DFT results

| Compound | Symmetry | Functional | Remark | Magnetization M [μB per atom] |
|---|---|---|---|---|
| Nb₃O₇ (niobium oxide) | C2/m | DFT-r2SCAN | the magnetic order is undecided | 0.07 |